DFT results

Crystal, Symmetry, System, Method, Longitudinal elastic constant supplied to AMSET [GPa]
AlAs, -, -, strained cells' stresses (r2SCAN+rVV10), 137
MgAg2GeTe4, I-4, "temperature: 600, carriers: electrons, doping: 19", strained cells' stresses (r2SCAN+rVV10), 62
CdAg2GeSe4, I-4, "temperature: 600, bands: hse06, carriers: electrons, doping: 19", strained cells' stresses (r2SCAN), 69
Ga4CaO7, C2/c, -, strained cells' stresses (r2SCAN), 163
Ta2S9, P-1, -, strained cells' stresses (r2SCAN+rVV10), 38
AlZnAsS, R3m, "temperature: 900, carriers: electrons, doping: 19", DFT (r2SCAN), 128
Sb2Se3, Pnma, -, strained cells' stresses (r2SCAN+rVV10), 45
CdSiP2 chalcopyrite, -, -, strained cells' stresses (r2SCAN+rVV10), 142
ZnMgS2, Pna2_1, "temperature: 300, bands: hse06, carriers: holes, doping: 19", strained cells' stresses (r2SCAN+rVV10), 104
orthorhombic MgSiN2, Pna21, "temperature: 900, bands: hse06, carriers: holes, doping: 19", strained cells' stresses (r2SCAN), 338
CuAlTe2, I-42d, -, strained cells' stresses (r2SCAN), 92
ilmenite-type SnTiO3, R-3, -, strained cells' stresses (r2SCAN+U+rVV10), 84